DFT results

* BaWO4 (Cmcm): GGA-PBEsol (remark: doubtful: two programs disagree under PBEsol) energy difference ΔE with respect to the I41/a phase 59.19 meV/atom
* Mg2Ta2O7 (Fd-3m): GGA-PBEsol bulk modulus 144 GPa
* mercury lead selenide (HgPbSe) (P3m1): DFT-LDA (remark: without LO-TO splitting) highest Γ-point phonon frequency 115 1/cm
* Nb-Mo-Al-Co compound Nb₂MoAl₇Co (Cm): HSE E_f -0.27 eV per atom
* TlIF₆ (R3̄m): MN12-L computed minimum direct band gap 3.799 eV
* Zr-Ni compound Zr₅Ni₃ (P4/mmm): GGA-PBEsol DOS near EF (about ±0.2 eV) 1.053 states/eV per atom
* PF₃ (Ama2), +1.5% biaxial strain in the (100) plane, other dimensions held: rev-vdW-DF2 computed minimum direct band gap 5.808 eV
* copper scandium indium oxide (Cu₂ScInO₄) (R3̄m): GGA-PBEsol isotropic shear modulus μ (Hill approximation) 41.94 GPa, polycrystalline Young's modulus (Hill) 114.5 GPa, elastic tensor component C11 196.8 GPa, elastic tensor component C12 75.45 GPa, elastic tensor component C13 109.6 GPa
* scandium molybdenum sulfide (Sc₂MoS) (R3̄m): r²SCAN calculated density 4.840 g cm⁻³, average nearest-neighbour interatomic distance 2.664 Å, length of lattice vector a 3.337 Å, unit-cell edge length c 23.26 Å, average of the 6 shortest interatomic distances from the Mo site 2.881 Å
* ScHf₃C₂S₂ (P3m1): MACE-MPA-0 (machine-learned potential) V/N 15.0 A^3/atom
* ordered Cr₂FeAl₀.₅Ga₀.₅ (Pmmn), -3% biaxial strain in the (010) plane: PET-OMAD-S (machine-learned potential) energy difference ΔE with respect to the unstrained lattice 30.59 meV/atom, average in-plane stress (σxx + σyy)/2 (tensile > 0) -15.51 GPa
* Pb2SnS3 (Amm2): GGA-PBEsol V/N 24.3 A^3/atom